{"compound": "K5LiSb2", "space_group": "R-3m, #166", "method": "r²SCAN+D3(BJ)-ATM+SOC", "conduction-band effective mass [m₀]": 0.18}
{"compound": "BaSr3Zn3F14", "space_group": "P31m, #157", "method": "PBEsol", "conduction-band effective mass [m₀]": 0.55}
{"compound": "In4TeSe2S", "space_group": "Pm, #6", "method": "LDA", "remark": "doubtful: the gap is so narrow that the bands may be inverted", "conduction-band effective mass [m₀]": 0.07}
{"compound": "K2SBr3Cl3", "space_group": "Fmm2", "method": "PBEsol", "conduction-band effective mass [m₀]": 0.38}
{"compound": "SiSb2Te4", "space_group": "R-3m, #166", "system": "freestanding sheet, layer count 2", "method": "HSE06", "conduction-band effective mass [m₀]": 0.08}
{"compound": "SnGeO3", "space_group": "P21/c", "system": "sheet, 1 layer", "method": "r2SCAN", "conduction-band effective mass [m₀]": 0.68}
{"compound": "Bi2Sb2S3Se3", "space_group": "Pmc21, #26", "system": "freestanding sheet, layer count 2", "method": "PBEsol", "conduction-band effective mass [m₀]": 0.24}
{"compound": "ScAg3P2O8", "space_group": "C2/m, #12", "method": "rMS-RPBEl", "conduction-band effective mass [m₀]": 0.65}